Calculated properties

formula & space group & system & functional & remark & result \\
\hline
Mg5Rh6Bi & Cmmm & (010) surface, 6.6 Å film & r²SCAN & - & density of states within about 0.2 eV of the Fermi energy 0.620 states/eV per atom \\
Sr2Ca & I4/mmm & (110) surface, 8.7 Å film & r²SCAN & - & density of states within about 0.2 eV of the Fermi energy 1.214 states/eV per atom \\
La3Bi2Te & P-3m1 & (11-20) facet, 4.6 Å film & PBEsol & - & density of states within about 0.2 eV of the Fermi energy 0.545 states/eV per atom \\
Nb3V3Pt2 & R32 & (10-10) facet, 8.1 Å film & vdW-DF & - & density of states within about 0.2 eV of the Fermi energy 1.356 states/eV per atom \\
InGaTe & P3m1 & (11-20) facet, 6.2 Å film & TM & - & density of states within about 0.2 eV of the Fermi energy 0.203 states/eV per atom \\
TiRhPtZn & I-4m2 & - & HISS & - & density of states within about 0.2 eV of the Fermi energy 0.263 states/eV per atom; mean carrier speed at the Fermi energy 7.750 10⁵ m/s \\
Mn3Co & P4/mmm & (110) facet, 3.9 Å film & PBEsol & doubtful & density of states within about 0.2 eV of the Fermi energy 0.929 states/eV per atom; spin polarisation of the electronic states near the Fermi level -4.67 %; highest spin moment of any atom 2.852 μ_B \\
ScTaRuFe & F-43m & - & r2SCAN-L & - & density of states within about 0.2 eV of the Fermi energy 0.218 states/eV per atom \\